Computed values

* H-passivated Si(001)-(2×1) with +3.0% biaxial in-plane strain, reaction Ge (second layer) + Si (top layer) → Ge (top layer) + Si (second layer) (direct exchange between the top two layers; the two bonded atoms swap places directly, with no adatom or vacancy to help), periodic surface cell, 2.51 nm²: transition-state theory on r2SCAN+rVV10 (remark: not checked against measurements) log10 of k in 1/s for the activated step at a temperature of 400 °C -12.4, log10 of k in 1/s for the activated step at a temperature of 600 °C -6.3, log10 of k in 1/s for the activated step at a temperature of 800 °C -2.4, log10 of k in 1/s for the activated step at a temperature of 1000 °C 0.2
* bare Si(001)-(2×1) surface with rebonded SB steps, reaction AsH3(g) → AsH2* + H* (dissociative adsorption) at the two atoms of the upper terrace's last dimer (bare Si and bare Si), periodic surface cell, 4.73 nm²: transition-state theory on RPBE//r2SCAN+rVV10 (remark: r2SCAN+rVV10 missed its lab check on barriers; the steps were kept buckled, though a level form with spins is lower in some methods) lg(k/s⁻¹), adsorbed state → TS, at 800 °C 10.7